Calculated properties

## MFM capacitor at V = 0 (film: Pca21 Hf0.5Zr0.5O2 (111), both electrodes: Ru (0001)), 6 cation planes thick, ordered alloy, hcp Ru strained to fit the film, abrupt single-domain model, polarization counted from cubic fluorite, with W in place of all the outermost cations and 1 O added for each outermost cation at its top interface
r2SCAN+rVV10 results
remark: not checked against measurements
polarisation-induced change in mean electron barrier Δφn (both interfaces, up state minus down state): -0.30 eV
energy per unit area for upward polarization relative to downward: -0.39 J/m2
top-electrode bias that makes the up and down polarization states degenerate, to first order: 0.64 V

## short-circuited Pt(111)/wurtzite Al0.67Sc0.33N(0001)/Pt(111) capacitor, 8 cation planes thick, ordered alloy with zigzag chains of the rarer cation, fcc Pt strained to fit the film, single domain, with 1 N added for each outermost cation at its top interface
RPBE on r2SCAN+rVV10 geometries results
remark: not checked against measurements; an interface reacted
polarisation-induced change in mean electron barrier Δφn (both interfaces, up state minus down state): -0.41 eV
energy per unit area for upward polarization relative to downward: -0.62 J/m2

## (001)-oriented SrRuO3/P4mm-BaTiO3/SrRuO3 heterostructure with SrO-terminated electrodes under short-circuit boundary conditions, 17 cation planes thick, ending in TiO2, cubic perovskite SrRuO3 strained to fit the film, abrupt single-domain model, with Hf in place of all the outermost cations at its top interface
TASK on r2SCAN+rVV10 geometries results
remark: not checked against measurements
polarisation-induced change in mean electron barrier Δφn (both interfaces, up state minus down state): 0.10 eV

## MFM capacitor at V = 0 (film: Pca21 Hf0.5Zr0.5O2 (001), both electrodes: Mo (110)), 8 cation planes thick, ordered alloy, bcc Mo strained to fit the film, single domain, polarization counted from cubic fluorite, with Si in place of all the outermost cations at its top interface
LDA on r2SCAN+rVV10 geometries results
remark: not checked against measurements; an interface reacted
polarisation-induced change in mean electron barrier Δφn (both interfaces, up state minus down state): -0.29 eV
energy per unit area for upward polarization relative to downward: 0.13 J/m2